Task: estimate the harmonic transition-state theory on optB88-vdW//rev-vdW-DF2 result for bond scission in CCHCO* to give CHC* and CO* on Ir(111) with a pre-existing CH$_3$C adlayer of density 4.8 nm⁻² (1.03 nm² surface supercell) (remark: the same calculation in rev-vdW-DF2 missed its lab check on clean surfaces' barriers).
Answer: log10(k$_1$/s⁻¹), forward step, T = 200 °C 4.9, log10(k$_1$/s⁻¹), forward step, T = 300 °C 6.5, log10(k$_1$/s⁻¹), forward step, T = 400 °C 7.6 and log10 of the reverse rate constant in s⁻¹ at 300 °C, per site at unit coverages 4.6

Task: estimate the PBE0-D3(BJ) result for gaseous AlMeCl2(OMe2).
Answer: electric dipole moment 5.83 D, HOMO eigenvalue -8.01 eV, calculated energy difference between the LUMO and the HOMO 7.49 eV, vibrational zero-point energy 319.9 kJ mol⁻¹, standard molar entropy at 298 K 441 J/(mol K) and strongest IR band position (harmonic) 517 cm-1

Task: estimate the PBEsol ΔSCF on r2SCAN+rVV10 geometries result for a C atom (bonded to 3 H and C; one of 3 alike) of intact adsorbed NEt3 on hydroxylated m-HfO$_2$($\bar{1}$11) slab with 2.3 singly coordinated and 2.3 bridge-bonded OH groups per nm² of surface (adsorbate coverage of 0.76 per nm²) (remark: not checked against measurements).
Answer: core-level C 1s binding-energy shift (relative to C bonded to 3 H and C in gaseous NEt3) -0.13 eV

Task: estimate the transition-state theory on ωB97M-V//r2SCAN+rVV10 result for the reaction OctPO3H2 → C8H18O3P* + H* (by O-H scission, opening one of the surface's Si-N bonds; OctPO3H2 = octylphosphonic acid) on a-Si$_3$N$_4$ with 4.3 NH$_2$/nm² and 4.3 NH/nm² (cell footprint 2.33 nm², gas pressure set to 10 Pa) (remark: r2SCAN+rVV10 missed its lab check on sticking probabilities; a higher saddle may lie on the way; its edge-sharing tetrahedra may be unusually reactive; one patch of a glass that a learned potential made; the slab has a lower form).
Answer: decadic logarithm of the rate coefficient in s⁻¹ for reaction out of the adsorbed state at 250 °C 12.4

Q: What does r2SCAN give for Zr at the Σ7 [$\bar{1}$11] symmetric tilt boundary with a (321) boundary plane in bcc Mo (site of lowest segregation energy, one solute atom per 0.93 nm²)?
A: The nearest Mo neighbor distance of the Zr solute is 2.78 angstrom, the Zr solute charge from Bader analysis is 1.30 e and the Voronoi atomic volume of segregated Zr is 19.5 Å3.

Task: estimate the transition-state theory on optB88-vdW//r2SCAN+rVV10 result for the reaction [C4H9N]H* + Ru(EtCp)2 → [C4H9N]Ru(EtCp)* + EtCpH (Ru(EtCp)2 = bis(ethylcyclopentadienyl)ruthenium) at a full inhibitor layer of butylamine (bound by BuNH2 → C4H10N* + ½ H2; 5.6 per nm²) on bare TiN(100) surface (cell footprint 1.78 nm², gas pressure set to 10 Pa) (remark: not checked against measurements; a structure isn't fully relaxed; from a constrained structure, not a true saddle; its electronic state is in doubt; with estimated vibrations).
Answer: decadic logarithm of the rate coefficient in s⁻¹ for reaction out of the adsorbed state at 250 °C -57.0

Q: What does optB88-vdW//r2SCAN+rVV10 give for the reaction O-[C3H9Si]* + AlMe2(OiPr) → O-AlMe(OiPr)* + [C3H9Si]Me (AlMe2(OiPr) = isopropoxodimethylaluminium) at a full inhibitor layer of (dimethylamino)trimethylsilane (bound by SiMe3(NMe2) + H* → SiC3H9* + C2H7N; 2.7 per nm²), less one molecule per cell, on a-Al$_2$O$_3$ with a surface OH coverage of 7.2 per nm² (1.11 nm² surface unit cell) (remark: not checked against measurements; a higher saddle may lie on the way; one patch of a glass that a learned potential made; the slab has a lower form)?
A: The transition-state energy relative to the separated reactants is -0.51 eV and the E$_a$ from the adsorbed state is 2.02 eV.

Task: estimate the ωB97M-V/C-PCM//B3LYP-D4 result for the aqueous cleavage of the Y-O bond of Y(OH)2(H2O)-OSi(OH)3 (a cluster model of a silicate of Y) by HF with H3O⁺ (3 further explicit waters, etchant at 1 mol/L, its parts already together, a path on which the metal first binds the new group) (remark: this method missed its lab check; the change with temperature is unreliable; the metal has fewer neighbors than in many solids, so may react far more easily than its film; the metal may hold too few waters; ωB97M-V's barriers on metals are below measured ones; forms with a further bridge, which can be much lower, were left out).
Answer: log10 k (Eyring, per bond, k in s⁻¹, 80 °C, 1 M preassociated etchant) 1.8

Q: What does B3LYP-D4/C-PCM give for the third transition state in the aqueous oxidation of the Ge-Si bond of Ge(GeH3)(SiH3)(OH)-SiH3 (a cluster model of SiGe) by peracetic acid (3 further explicit waters, etchant at 1 mol/L, multistep oxidation; at this point: Ge-O forms, Ge-Si breaks and O-O breaks)?
A: The internuclear distance of the scissile Ge–Si bond to the leaving group is 2.482 angstrom, the magnitude of the imaginary vibrational frequency is 426 cm-1, the forming Ge–O bond distance is 2.710 angstrom and the angle θ between the incipient bond and the bond to the leaving group (LG) is 40 degrees.

Task: estimate the DLPNO-CCSD(T)/CBS//B3LYP-D4 plus ωB97M-V/SMD solvation result for the Si-N bond-breaking reaction in wet etching of silicon nitride by aqueous F⁻ (cluster model Si(OH)$_3$-NHSiH$_3$) (associative attack at 1 molar etchant, with 3 more water molecules included explicitly) (remark: this method missed its lab check; in ωB97M-V/SMD it lies below a neighboring minimum, so is no barrier from that side).
Answer: G$_{rel}$ of the 3rd TS (H transfer, T = 25 °C, zero at separated reactants) 65.7 kJ mol⁻¹

Q: What does optB88-vdW//rev-vdW-DF2 give for Al(Me-amd)Cl adsorbed on Al/Co-terminated CoAl(110) (Me-amd: N,N'-dimethylacetamidinate) (remark: the same calculation in rev-vdW-DF2 missed its lab check)?
A: The ΔE$_{form}$, energy zero set by solid Al and CH$_4$, NH$_3$, HCl and H$_2$ gases is -0.02 eV.

Task: estimate the r2SCAN result for wurtzite AlN with Ca on 8.33% of the cation sites and O on 8.33% of the anion sites (stress-free, one quasi-random Al44Ca4N44O4 cell) (remark: the same calculation in r2SCAN+rVV10 missed its lab check).
Answer: in-plane optical dielectric constant (perpendicular to c) 4.19 and extraordinary component of the high-frequency dielectric tensor, E ∥ c 4.36

Q: What does optB88-vdW//r2SCAN+rVV10 give for the reaction Mo(CO)6 → Mo(CO)5* + CO* at a full inhibitor layer of acetylacetone (enol) (bound by Hacac → C5H7O2* + ½ H2; 2.7 per nm²) on bare W(110) (1.48 nm² cell) (remark: not checked against measurements; from a constrained structure, not a true saddle; other bonds change too; the inhibitors move aside, over an unknown barrier; the top may be a constrained point on the way into the layer)?
A: The transition-state energy relative to the separated reactants is 1.99 eV and the TS energy on the inhibited surface relative to that on the uninhibited surface, each at its best site is 6.50 eV.

Q: What does r2SCAN give for the $\mathrm{Au_{Ga}}$ defect in beta-gallium oxide (4i lattice site, nearest-neighbour shell of 6 O atoms, mean separation 2.00 Å)?
A: The net atomic charge of Au from Bader analysis, defect charge state +2 is 1.75 e, the net atomic charge of Au from Bader analysis, defect charge state +1 is 1.50 e, the net atomic charge of Au from Bader analysis, defect charge state -1 is 0.91 e and the net atomic charge of Au from Bader analysis, defect charge state -2 is 0.42 e.

Q: What does B2GP-PLYP-D3(BJ)//ωB97X-D3(BJ) give for the gas-phase electron-impact dissociative ionization Nb(O)H₃ + e⁻ → H⁺ + Nb(O)H₂ + 2e⁻ (remark: not checked against measurements)?
A: The E$_{th}$ (thermochemical, 0 K) is 16.45 eV.

Task: estimate the HSE06 result for oxygen vacancy near the a-Al$_2$O$_3$/a-InGa$_3$Zn$_2$O$_8$ interface (2.4 Å from interface 1 in a-InGa$_3$Zn$_2$O$_8$, coordinated by 2 Ga and 2 Zn) (remark: one site in one model; a metastable level; the glass itself may hold the carrier; includes a wider rearrangement of the stack; not converged with the cell's size; this method missed its lab check; includes rebonding).
Answer: vertical charge transition level above the VBM of amorphous InGa$_3$Zn$_2$O$_8$ (charge +1 → 0) 3.68 eV, Franck-Condon shift in the final state of the +1 → 0 charge transition 1.32 eV, vertical charge transition level above the VBM of amorphous InGa$_3$Zn$_2$O$_8$ (charge 0 → +1) 0.69 eV, Franck-Condon shift in the final state of the 0 → +1 charge transition 1.67 eV and ΔQ = (Σ m$_i$ ΔR_i²)^½ between charge states +1 and 0 31.5 amu^½ Å

Task: estimate the PBEsol on rescaled r2SCAN geometries result for an extra O atom in amorphous W4N (in one cell, at the highest saddle of the easiest endless path, with nearby atoms W 1.91, W 1.99, W 2.04 Å away, without zero-point energy) (remark: not checked against measurements; for H in metallic glasses such barriers are mostly above the measured ones; a learned potential made the glass).
Answer: activation energy for permeation per atom relative to triplet O$_2$ gas -0.53 eV and diffusion barrier 2.40 eV

Q: What does ωB97X-D3(BJ) give for gaseous CoCp(OH2)⁺ (quartet, cation of: aqua(cyclopentadienyl)cobalt)?
A: The Hirshfeld charge on Co is 0.48 e, the total Hirshfeld charge of the cyclopentadienyl group is 0.20 e, the Hirshfeld charge on the aqua ligand is 0.32 e, the Hirshfeld N$_α$ − N$_β$ for the Co atom is 2.56, the Hirshfeld spin population of the cyclopentadienyl (Cp) group is 0.39 and the Hirshfeld spin population on the aqua ligand is 0.04.

Task: estimate the r2SCAN ΔSCF result for a vanadium atom occupying a Zr lattice site in monoclinic zirconia (space group P2$_1$/c) (charge +1, atom: O with 1 V at 1.73 Å and 2 Zr at 2.33 to 2.34 Å, 1.7 Å from the defect) (remark: such values missed their lab check).
Answer: O 1s BE shift referenced to the same crystallographic site in the pristine host 0.96 eV, O 1s core-level shift with respect to the site-averaged pristine bulk value 0.73 eV, initial-state component of the oxygen 1s XPS chemical shift, referenced to the same crystallographic site in the defect-free host 1.55 eV and final-state relaxation contribution to the O 1s BE shift from the perfect-lattice value at the same site -0.59 eV

Q: What does harmonic transition-state theory on optB88-vdW//rev-vdW-DF2 give for splitting of chemisorbed COOH into adsorbed CO$_2$ and a hydrogen adatom on Si-terminated TaSi$_2$(10$\bar{1}$2) (remark: the same calculation in rev-vdW-DF2 missed its lab check on barriers; the surface itself rearranges)?
A: The log10 of the reverse rate constant in s⁻¹ at 300 °C, per site at unit coverages is 5.8.

Task: estimate the HSE06 result for Sn on Zn's site in wurtzite ZnO (space group P63mc) (charge +1, spin 1/2, about C3v symmetry, nucleus: O with 4 Zn at 1.96 to 1.99 Å, 3.79 Å from the atom with the most spin, mean of 9 alike) (remark: probably depends on the cell's size).
Answer: principal component of A(¹⁷O) with the smallest absolute value -17.7 MHz, ¹⁷O A-tensor eigenvalue of intermediate magnitude -17.8 MHz, ¹⁷O A-tensor eigenvalue of largest magnitude -20.2 MHz and core-polarization contribution to the ¹⁷O isotropic hyperfine coupling constant 0.12 MHz

Task: estimate the r2SCAN ΔSCF on r2SCAN+rVV10 geometries result for a C atom (bonded to O and Mn; one of 10 alike) of gaseous dimanganese decacarbonyl (Mn2(CO)10) (isolated molecule) (remark: its lab check passed, but lacked some of these elements).
Answer: C 1s CEBE (vs. vacuum, calibrated to one measured line) 293.58 eV, ΔBE(C 1s) vs. gas-phase CH$_4$ (reference C bonded to 4 H) 2.74 eV, C 1s binding-energy shift excluding final-state relaxation, relative to C coordinated to 4 H in gaseous CH$_4$ 4.46 eV and final-state contribution to the C 1s core-level shift relative to C bonded to 4 H in gas-phase CH$_4$ -1.72 eV

Task: estimate the transition-state theory on r2SCAN+rVV10 result for the reaction PH3(g) → PH2* + H* (dissociative adsorption) at the two atoms of one dimer (bare Si and bare Si) on clean Si(001)-2×1 at an in-plane strain of −3.0% (surface cell area 2.22 nm²) (remark: this method missed its lab check on barriers).
Answer: log10(rate/s⁻¹) per free site from the gas at 1 Torr, 800 °C 4.6, log10(rate/s⁻¹) per free site from the gas at 1 Torr, 1000 °C 4.4, log10 k$_{ads}$→TS (k in s⁻¹) at 400 °C 7.3, log10 k$_{ads}$→TS (k in s⁻¹) at 600 °C 8.5, log10 k$_{ads}$→TS (k in s⁻¹) at 800 °C 9.3 and log10 k$_{ads}$→TS (k in s⁻¹) at 1000 °C 9.8

Task: estimate the HSE06-D3(BJ)//r2SCAN+rVV10 result for the reaction O-H* + Mo(cht)(CO)3 → O-Mo(CO)3(cht·H)* (Mo(cht)(CO)3 = tricarbonyl(cycloheptatriene)molybdenum) at a full inhibitor layer of bis(dimethylamino)dimethylsilane (bound by SiMe2(NMe2)2 + H* → SiC4H12N* + C2H7N; 2.1 per nm²) on a-SiO$_2$ with a surface OH coverage of 4.1 per nm² (1.45 nm² surface unit cell) (remark: not checked against measurements; one patch of a glass that a learned potential made; the slab has a lower form).
Answer: transition-state energy relative to the separated reactants 1.11 eV, E$_a$ from the adsorbed state 1.99 eV, TS energy on the inhibited surface relative to that on the uninhibited surface, each at its best site 1.13 eV and ΔE$_{rxn}$ (separated reactants → adsorbed products) 0.44 eV

Q: What does PBEsol on HSE06 geometries give for the $\mathrm{Ga_{N}}$ defect in wurtzite gallium nitride (charge +3, spin 1/2, about Cs symmetry, nucleus: Ga with 2 N at 2.13 Å and 3 Ga at 2.38 to 2.39 Å, part of the defect and with the most spin) (remark: this charge is never the stable one; the sign means little, as η is near 1)?
A: The ⁶⁹Ga quadrupolar coupling constant C$_Q$ is 27.4 MHz.

Task: estimate the HSE06-D3(BJ)//r2SCAN+rVV10 result for the reaction Br* + H* → HBr(g) (recombinative desorption) at the two atoms of one dimer (Ge-Br and Ge-H) on silicon (001)-2x1 passivated with chlorine except at the sites involved (2.36 nm² surface cell) (remark: its k-points omit Γ, so the gap may be too wide).
Answer: calculated band gap of the thin slab before the reaction step (surface states included) 2.30 eV, ε$_{HOMO}$ of the starting slab relative to the vacuum level -6.66 eV, E$_{LUMO}$ − E$_{vac}$ of the slab before reaction -4.36 eV, calculated transition-state bandgap of the thin slab with surface states included 2.09 eV, calculated energy gap of the reacted thin slab including surface states once any gaseous product has left 1.65 eV and E$_{HOMO}$ − E$_{vac}$ of the slab after the reaction step with any gaseous product removed -6.48 eV

Q: What does PBEsol give for polar orthorhombic (Pca21) HfO2 with Ce on 12.5% of the cation sites, with the dopants filling adjacent cation planes in turn, normal to the polar phase's b axis (stress-free, Hf28Ce4O64 cell) (remark: not checked against measurements)?
A: The mean high-frequency relative permittivity is 5.49.

Q: What does HISS give for one N atom replacing one O atom in amorphous In-Ga oxide (In:Ga atomic ratio 1:1) (fourfold oxygen site, bonds of 1.89, 1.92 and 2.20 Å to Ga and 2.16 Å to In before defect formation) (remark: a learned potential made the glass; not checked against measurements, and a related check on crystals missed; a single hole may be bound too weakly; one site in one model; includes a lasting rearrangement of the glass)?
A: The U_eff is -0.12 eV.

Task: estimate the rev-vdW-DF2 result for AlClI3 adsorbed on Al/Ni-terminated NiAl(110) (remark: this method missed its lab check; an adsorbate has partly split).
Answer: formation energy w.r.t. Al(s) + HCl(g) + HI(g) + H$_2$(g) -6.29 eV

Task: estimate the scalar-relativistic LDA result for an isolated pair of neutral Ne and Ag atoms (lowest electronic state found, classical scattering by the repulsive part of the potential, by centre-of-mass energy) (remark: not checked against measurements).
Answer: diffusion cross-section Q⁽¹⁾ at E = 100 eV 3.27 Å², diffusion cross-section Q⁽¹⁾ at E = 300 eV 1.92 Å², diffusion cross-section Q⁽¹⁾ at E = 1000 eV 0.956 Å² and diffusion cross-section Q⁽¹⁾ at E = 3000 eV 0.449 Å²

Q: What does r2SCAN give for a suspended (100)-oriented film, 0.66 nm in thickness, of cubic cobalt monosilicide (space group P2$_1$3) (12-atomic-layer slab, both sides Co/Si-terminated and cleaved 0.87 Å above the next Co/Si plane, top side covered by an ordered O overlayer (5.2 atoms nm⁻²), at 300 K, current parallel to the more conductive in-plane <100> axis) (remark: not checked against measurements; magnetic here, unlike the bulk, perhaps spuriously)?
A: The Sharvin conductance per width G$_{Sh}$/W at a Fermi-level offset of -0.2 eV is 2.70 G₀/nm, the Sharvin conductance per width G$_{Sh}$/W at a Fermi-level offset of -0.1 eV is 2.51 G₀/nm, the Sharvin conductance per width G$_{Sh}$/W at a Fermi-level offset of +0.1 eV is 2.34 G₀/nm and the Sharvin conductance per width G$_{Sh}$/W at a Fermi-level offset of +0.2 eV is 1.60 G₀/nm.

Q: What does ωB97X-D3(BJ) give for gaseous TeEt2 (name: diethyltellurium)?
A: The Hirshfeld charge on Te is 0.04 e and the Hirshfeld charge on each ethyl group is -0.02 e.